DFT results

1. bare C54-TiSi2(001), C atom (bonded to O and 2 C, and to Si of the surface) of intact adsorbed acetone, coverage 0.64 per nm²: r2SCAN ΔSCF on r2SCAN+rVV10 geometries (remark: its lab check passed, but had no case like this; the thin slab distorts; the surface is metastable, as it has a lower form) core-level C 1s binding energy (from the Fermi level, calibrated to one measured line) 285.72 eV
2. HfO2(-111) (monoclinic, hydroxylated, 2.3 terminal OH nm⁻² + 2.3 bridging OH nm⁻²), Hf atom (bonded to 4 N and C, and to 2 O of the surface) of intact adsorbed Hf(NEtMe)4, surface concentration Γ = 0.76 nm⁻²: PBEsol ΔSCF on r2SCAN+rVV10 geometries (remark: its lab check passed, but had no case like this; less sure for a transition metal in a compound) core-level Hf 4f7/2 binding-energy shift (relative to the substrate's own line) -0.42 eV
3. cobalt (Co) (P63/mmc, No. 194), interstitial O (O_i) diffusion, ferromagnetic, in the fastest direction, nearly isotropic: PBEsol + harmonic transition-state theory on rescaled RPBE geometries and vibrations (remark: the same calculation in RPBE missed its lab check on diffusivities) log10 of the diffusivity in m²/s (100 °C) -20.1, log10 of the diffusivity in m²/s (400 °C) -14.0, log10 of the diffusivity in m²/s (800 °C) -11.1, activation energy of diffusion (Arrhenius slope at 400 °C) 1.02 eV, log10 of the diffusion prefactor D0 in m²/s (400 °C) -6.3
4. 2H-molybdenum diselenide (P63/mmc, No. 194), Ru incorporated on the Mo sublattice (Ru_Mo): r2SCAN+rVV10 with HSE06 band edges (remark: less sure for a partly filled d or f shell) transition level above valence band (+1/0) 0.62 eV, transition level below conduction band (+1/0) 0.78 eV, transition level above valence band (0/-1) 1.21 eV, transition level below conduction band (0/-1) 0.19 eV
5. a Si vacancy near the interface of SiO2 on Si(001) under 1.5% biaxial tension, 2.1 Å into the Si from interface 1, at a site bonded to 4 Si: r2SCAN meta-GGA (remark: one site in one model; the defect moves or rebonds away from this site; includes a wider rearrangement of the stack; the same calculation in HSE06 missed its lab check) effective correlation energy U (charge +1) -0.06 eV
6. a-InZnO (In:Zn = 1:3), Zn atom (bonded to 4 O; 3.10 Å from the defect) at an O vacancy holding one H (charge -1; as H on metal; the missing O was bonded to 2 In and 2 Zn; nearest metals Zn at 1.8 Å, In at 2.0 Å, In at 2.3 Å, Zn at 2.4 Å and Zn at 3.3 Å): LAK on r2SCAN geometries (remark: such values missed their lab check; a learned potential made the glass; it may ionize in a larger cell; metals trap two of the electrons, and in HSE06 such forms are almost never as stable as charge +1) quadrupole coupling C_Q of ⁶⁷Zn 17.8 MHz
7. ruthenium monosilicide (RuSi) (Pm-3m, No. 221), Ru vacancy (V_Ru): PBEsol + defect scattering theory (remark: not checked against measurements; may not be converged with the cell's size) residual resistivity in the dilute limit 3.87 μΩ cm per at.%
8. a-InZnO (In:Zn = 1:5), Zn atom (neighbours O at 1.89, 2.02 and 2.07 Å; H at 1.58 Å; nearest metal Zn at 2.86 Å; 1.58 Å from the defect) at interstitial H (charge -1; as H on metal; nearest metals Zn at 1.6 Å, Zn at 1.9 Å, Zn at 2.4 Å, Zn at 2.4 Å and Zn at 2.9 Å): HSE06 ΔSCF on r2SCAN geometries (remark: not checked against measurements; a learned potential made the glass; usually not the lowest form at this charge; without the cell's charged background, about 0.2 eV higher per unit of positive charge) core-level Zn 2p binding-energy shift (relative to its element's mean in the defect-free film) -0.05 eV
9. LaPd2Ga (Pnma, No. 62), r2SCAN-relaxed structure, c < b < a: r2SCAN + SOC + Boltzmann transport with a constant mean free path (remark: the same calculation in r2SCAN missed its lab check) apparent carrier density from the size of the mean Hall coefficient at 295 K 3.55 ×10²² cm⁻³, Hall mobility at 295 K per nm of mean free path 0.695 cm²/(V s)
10. aluminum nitride (AlN), C incorporated on the N sublattice (C_N), direction-averaged, q = -1, n_def = 1e20 cm⁻³, carrier-phonon scattering not included: r2SCAN + T-matrix and Boltzmann transport (remark: this method missed its lab check on dopants that give free carriers; the defect's scattering is probably a little low; the change in the bonds probably reaches beyond the atoms calculated) lattice thermal conductivity at 300 K (free paths limited by boundaries to 20 nm) 35.0 W/(m K), lattice thermal conductivity at 300 K (free paths limited by boundaries to 100 nm) 92.9 W/(m K), lattice thermal conductivity at 300 K (free paths limited by boundaries to 1000 nm) 197 W/(m K)
11. Cl_O in a-InGaZnO4 (cooling rate 3 K/ps), O site, original bond lengths 1.99 Å (Zn), 2.03 Å (In), 2.05 Å (In), Fermi energy at the CBM, relative to ½Cl2 and ½O2: HSE06 hybrid DFT (remark: a learned potential made the glass; not checked against measurements; one site in one model; includes a lasting rearrangement of the glass) formation energy (charge -1) 2.70 eV
12. HfZrO4 (Pc), interstitial O, polar orthorhombic phase, Hf and Zr in alternate (001) planes, charge 0, at a 3-fold site of O, C1 symmetry, local vibrational mode: the only one, mainly a stretch of O-O: r2SCAN meta-GGA (remark: its lab check passed, but had no case like this; the structure may be metastable in r2SCAN) isotope shift of the harmonic wavenumber (¹⁸O in place of ¹⁶O at the defect's O) -28.6 cm-1, isotope shift of the harmonic wavenumber (¹⁸O in place of ¹⁶O at an O 1.45 Å from the defect's O) -23.3 cm-1
13. fcc Cu Σ3(112)[1-10] symmetrical tilt grain boundary with Si solute, solute concentration at the boundary of 1 atom/0.63 nm²: DFT (PBEsol) (remark: the same calculation in r2SCAN missed its lab check) segregation energy from a substitutional site in bulk Cu (negative if bound) (most stable site) -0.15 eV
14. the reaction Ru(cymene)(chd)* → Ru(cyclo[C(CH(CH3)2)CHCHC(CH2)CHCH])(chd)* + H* on Ru(0001) precovered with 5.7 NH per nm², 1.59 nm² cell, chd: 1,3-cyclohexadiene, cymene: p-cymene: RPBE//rev-vdW-DF2 (remark: the reactant is unbound in this method, so this means little) activation barrier from the adsorbed reactant 1.90 eV
15. aluminum (Al) (Fm-3m, No. 225), freestanding 1.2 nm thick membrane with (100) surface orientation, made, 6 monolayers: PBEsol on rescaled r2SCAN geometries (remark: not checked against measurements) excess energy over the bulk crystal (0 K) 0.181 eV/atom, excess energy per nominal surface area (0 K) 1.08 J/m²
16. gaseous C15H30N3S6Sb (SMILES CCN(CC)C(=S)[S][Sb]([S]C(=S)N(CC)CC)[S]C(=S)N(CC)CC), from the crystal with space group P21/c, 4 formula units per primitive cell, an ordered model of a disordered crystal: rev-vdW-DF2 dipole moment 3.79 D, mean Sb-S bond length 2.634 Å
17. adsorbed NH3 on Al/Co-terminated CoAl(110): detailed balance with unit sticking on r2SCAN+rVV10//rev-vdW-DF2 (remark: the same calculation in rev-vdW-DF2 missed its lab check on binding energies; the slab's lower magnetic state isn't used) log10 of the desorption rate constant in s⁻¹ (200 °C) 4.6, log10 of the desorption rate constant in s⁻¹ (300 °C) 6.5, log10 of the desorption rate constant in s⁻¹ (400 °C) 7.7
18. bixbyite In2O3 (Ia-3), Cr on In's site, on the In site with 6 O neighbours at a mean 2.18 Å, net spin 2 μB at charge +1 and 3 μB at charge 0, in a metastable form at charge +1: HISS (remark: such barriers missed their lab check, and real ones can be far lower) classical capture barrier from the configuration-coordinate curves (electron capture at charge +1) 0.48 eV, Marcus capture barrier (electron capture at charge +1) 0.52 eV
19. surface reaction NH3_ads → NH2_ads + H_ads on Mo(110) with 7.1 × 10¹⁴ cm⁻² of preadsorbed CO, periodic surface cell of 1.12 square nanometres: RPBE//rev-vdW-DF2 (remark: not checked against measurements) reaction energy (each species adsorbed separately) -0.32 eV
20. interstitial H2O (molecular or as 2 OH) in a-In-Ga-Zn-O with In:Ga:Zn = 1:4:1, at a site beside a void where it rests at charge 0 as two hydroxyls, with O bonded to Ga at 1.84 Å, Zn at 2.09 Å, and O bonded to In at 2.21 Å, In at 2.26 Å, In at 2.44 Å, Fermi level at the conduction band minimum, against water vapour: r2SCAN meta-GGA (remark: a learned potential made the glass; not checked against measurements, and a related check on crystals missed; without dispersion; one site in one model) formation energy (charge 0) -1.25 eV
21. initially adsorbate-free β-Si3N4(0001) surface in a rearranged configuration, with N atoms replaced at an areal density of 2.0 nm⁻², each by 3 F, in-plane supercell area: 1.50 nm2: HSE06//r2SCAN+rVV10 (remark: a rebuilt layer, which a real surface needn't reach) highest occupied level of the slab's upper half (relative to vacuum) -7.99 eV, lowest unoccupied level of the slab's upper half (relative to vacuum) -2.11 eV
22. Ga-doped zinc-blende Al0.83Sc0.17N (16.7% of cations replaced), no applied stress, one SQS realization with cell contents Al32Sc8Ga8N48: r2SCAN meta-GGA lattice constant a 4.475 Å
23. reaction Al(CH3)3(g) + SiH4(g) → Al(SiH3)(CH3)2(g) + CH4(g): ωB97M-V//ωB97X-D3(BJ) (remark: not checked against measurements) reaction enthalpy at 298 K 3.6 kJ/mol, Gibbs energy of reaction at 100 °C and 1 bar -1.5 kJ/mol, Gibbs energy of reaction at 200 °C and 1 bar -2.7 kJ/mol, Gibbs energy of reaction at 300 °C and 1 bar -3.9 kJ/mol, Gibbs energy of reaction at 400 °C and 1 bar -5.0 kJ/mol
24. Zr-doped orthorhombic Pbcn HfO2 with 25% of cation sites doped, no applied stress, one SQS realization with cell contents Hf24Zr8O64: HSE06 on r2SCAN+rVV10 geometries computed band gap (counting any defect levels) 6.37 eV